Compound, Symmetry, Case, Theory, Remark, Result
Ag4Al3, "I4/mmm, no. 139", "(001) face, 13.9 Å thick film", DFT (r2SCAN), -, computed band gap 0.0 eV
Sc5Hf3N8, R-3m, -, hybrid DFT (HSE06), -, density of states within about 0.4 eV of the Fermi level 0.161 states/eV per atom
N8NbO4Si7, "P1, no. 1", near pair, MACE-MPA-0 (machine-learned potential), -, interaction energy of the pair (negative for attraction) -0.486 eV
InNTi2 MAX phase, -, "hafnium-for-indium substitution, dopant: Hf, 12.5%", rMS-RPBEl, -, density of states within about 0.4 eV of the Fermi level 0.567 states/eV per atom
TeSe2, C2, "neutral Te vacancy, 24-atom cell, Te-rich", r2SCAN+D3(BJ), -, formation energy 1.5 eV
Ba2Al, P-62m, "(10-10) surface, 7.6 Å film", DFT (LDA), doubtful, work function 0.8 eV
RhZn15, "P312, no. 149", "neutral vacancy on the zinc sublattice (site 2 of 5), 48-atom simulation cell", DFT (r2SCAN), -, density of states within about 0.4 eV of the Fermi level 0.250 states/eV per atom
As2LaLi3, "P-3m1, no. 164", "(10-10) face, 14.9 Å thick film", DFT-PBEsol, -, surface energy 1.2 J/m2
MgPt4Zn2Ge, P4/mmm, "Ni substituting for Zn (next to 4 Ge and 8 Pt), 25% Ni", DFT (r2SCAN), -, lattice constant a 4.023 Å; lattice constant c 7.195 Å; mean distance from the doped site to its 12 nearest neighbours 2.708 Å; change in volume per atom -1.237 %
CaNiPN, P4/nmm, "(100) surface, 10.9 Å film", WC, -, work function 3.3 eV
CuF5Fr2, "P4/mmm, no. 123", "neutral vacancy on the fluorine sublattice (5-fold site), 32-atom simulation cell", DFT (r2SCAN), -, density of states within about 0.4 eV of the Fermi level 0.078 states/eV per atom; largest spin moment on one atom 1.174 μB
Ga4Nb2Ti, "I4/mmm, no. 139", "(101) face, 8.4 Å thick film", DFT (r2SCAN), -, surface energy 1.6 J/m2